Calculated properties

| formula | case | functional | remark | isotropic ⁶⁷Zn hyperfine coupling constant [MHz] | smallest-magnitude ⁶⁷Zn A-tensor principal component [MHz] | ⁶⁷Zn HFC tensor principal value of intermediate magnitude [MHz] | largest-magnitude principal value of the ⁶⁷Zn hyperfine tensor [MHz] |
|---|---|---|---|---|---|---|---|
| amorphous InGaZnO4 | Zn atom (neighbours O at 1.94, 1.98 and 2.06 Å; H at 1.72 and 1.74 Å; nearest metal Zn at 2.71 Å; 1.72 Å from the defect) at an O vacancy holding two H (charge +1; as two H on metals; the missing O was bonded to 1 Ga and 3 Zn; nearest metals Zn at 1.8 Å, Zn at 1.9 Å, Zn at 2.6 Å, Ga at 3.1 Å and In at 3.4 Å) | LAK on r2SCAN geometries | a learned potential made the glass; the structure isn't a minimum in HSE06; the isotropic part lacks core polarization; this form is never the stable one in HSE06 | -50.3 | -30.8 | -56.8 | -63.4 |